{"formula": "monoclinic HfO2", "sg": "P21/c", "case": "Si on Hf's site next to interstitial O, charge 0, on the O site with 4 Hf at 2.14 to 2.25 Å", "xc": "r2SCAN", "remark": "such values missed their lab check, which had only other elements", "initial-state Hf 4f binding-energy shift from the perfect crystal (one atom 3.1 Å from the defect's centre) [eV]": 0.00, "initial-state Hf 4f binding-energy shift from the perfect crystal (one atom 3.2 Å from the defect's centre) [eV]": -0.21, "initial-state Hf 4f binding-energy shift from the perfect crystal (one atom 3.7 Å from the defect's centre, the lower in value of 2 sorts there) [eV]": -0.23, "initial-state Hf 4f binding-energy shift from the perfect crystal (one atom 3.7 Å from the defect's centre, the higher in value of 2 sorts there) [eV]": -0.03, "initial-state Hf 4f binding-energy shift from the perfect crystal (one atom 3.8 Å from the defect's centre, the lower in value of 2 sorts there) [eV]": 0.10, "initial-state Hf 4f binding-energy shift from the perfect crystal (one atom 3.8 Å from the defect's centre, the higher in value of 2 sorts there) [eV]": 0.29}
{"formula": "ordered Hf₀.₅Zr₀.₅O₂", "sg": "Pc", "case": "S_O, polar orthorhombic phase, alternating Hf/Zr (001) layers, charge state +2, O site coordinated by 2 Hf (2.04–2.13 Å) and 1 Zr (2.17 Å)", "xc": "r2SCAN", "remark": "such values missed their lab check, which had only other elements; the frozen core may make Hf's shifts 10 to 20% too large", "initial-state Hf 4f binding-energy shift from the perfect crystal (one atom 2.4 Å from the defect's centre, the lower in value of 2 sorts there) [eV]": 0.01, "initial-state Hf 4f binding-energy shift from the perfect crystal (one atom 2.4 Å from the defect's centre, the higher in value of 2 sorts there) [eV]": 0.19}
{"formula": "HfSiO₄", "sg": "I4₁/amd", "case": "nearest-neighbor Hᵢ–Hᵢ pair, in the q = -2 charge state", "xc": "r2SCAN", "remark": "such values missed their lab check, which had only other elements; the frozen core may make Hf's shifts 10 to 20% too large", "initial-state Hf 4f binding-energy shift from the perfect crystal (one atom 2.9 Å from the defect's centre) [eV]": -0.58, "initial-state Hf 4f binding-energy shift from the perfect crystal (one atom 3.3 Å from the defect's centre) [eV]": -0.91}